According to PBEsol on HSE06 geometries, a nearest-neighbor Hᵢ–La_{Hf} pair in HZO (space group Pc) (polar o-phase, (001) planes stacked Hf/Zr/Hf/Zr, q = +1, spin state S = 1/2, local symmetry ~C1) (remark: a lower, rearranged state exists) has a net spin on all the H atoms of 0.00 electrons, a net spin on all the Hf atoms of -0.01 electrons, a net spin on all the La atoms of 0.04 electrons, a net spin on all the O atoms of 0.98 electrons and a net spin on all the Zr atoms of 0.00 electrons.

At the r2SCAN molecular dynamics level, a recoiling O atom in InGaZnO4 (layered, Ga/Zn-ordered structure, axes b < a < c, bonded to 2 Ga and 2 Zn, 182-atom cell at 0 K, kicked about 3° off the line of one of its bonds, away from that neighbour, 62° from pointing at a bonded neighbour, 102° from the c axis, on a line that passes 1.0 Å from the O atom 4.2 Å ahead, one trajectory after a recoil of 15.7 eV) (remark: may be off, as a trajectory didn't conserve energy well) shows a distance of the struck atom from its site (at 27.48 fs) of 2.86 Å, a distance of the struck atom from its site (at 42.66 fs) of 3.39 Å, a distance of the struck atom from its site (at 63.37 fs) of 3.79 Å, a distance of the struck atom from its site (at 94.01 fs) of 4.15 Å, a distance of the struck atom from its site (at 142 fs) of 3.83 Å and a distance of the struck atom from its site (at 208.6 fs) of 3.66 Å.

According to B3LYP-D4/C-PCM, the fifth transition state in the aqueous cleavage of the Ge-O bond of Ge(OH)F2-OSiH3 (a cluster model of SiGe's oxide) by H2O2 (keeping its O-O bond) (3 further explicit waters, etchant at 1 mol/L, associative path; at this point: Ge-O breaks) has a Ge-O distance (bond to the leaving group) of 2.736 Å and a magnitude of the imaginary frequency of 70 cm-1.

According to PBEsol, Ti migration by the interstitial mechanism in cubic BAs (space group F-43m) (path: the lowest for long-range travel, charge 0) (remark: not checked against measurements) has a lowest principal value of the saddle's elastic dipole less the ground state's orientation average (positive if it expands the crystal) of -7.0 eV, a middle principal value of the saddle's elastic dipole less the ground state's orientation average (positive if it expands the crystal) of 2.9 eV and a highest principal value of the saddle's elastic dipole less the ground state's orientation average (positive if it expands the crystal) of 22.6 eV.

At the CCSD(T) with measured sublimation enthalpies level, the reaction Cu(hfac)(vtms)(g) + 1/2 CH3CH(CH3)OH(g) → Cu(s) + Hhfac(g) + vtms(g) + 1/2 CH3C(CH3)O(g) (Hhfac: hexafluoroacetylacetone (enol), hfac: hexafluoroacetylacetonate, vtms: vinyltrimethylsilane, SiC5H12) shows a reaction enthalpy at 298 K of 0.73 eV.

At the r2SCAN+rVV10 level, zinc-doped ZrO₂ in the polar Pca2_1 phase, Zn on 3.12% of cation sites with compensating V_O on 1.56% of O sites ((001)-oriented film at 0% epitaxial strain, biaxial, one Zr₃₁ZnO₆₃ special quasirandom structure, uniform switching in which polar layers become spacers and vice versa) shows a volume per cation site (at the transition state) of 33.96 Å³ and a calculated band gap (at the transition state) of 4.16 eV.

According to rev-vdW-DF2, CH₃ on Ru(101̄5) precovered with C6H10 (2,3-dimethylbutadiene) at 1.2 per nm² (1.69 nm² cell, dmbd: 2,3-dimethylbutadiene) has a net Bader charge on the adsorbate of -0.30 e, a work function change on adsorption of -0.05 eV and a highest harmonic wavenumber of the adsorbate of 3001 cm-1.

At the HSE06 ΔSCF on r2SCAN+rVV10 geometries level, a Cl atom (in BCl2; bonded to B; one of 2 alike) of reacted BCl3 (split into BCl2 (on C) and Cl (on C)) on bare diamond(100), with symmetric dimers (2×1) (coverage 0.99 per nm²) (remark: not checked against measurements; other products may be lower) shows a core-level Cl 2p3/2 binding-energy shift (relative to Cl bonded to B in gaseous BCl3) of -1.35 eV.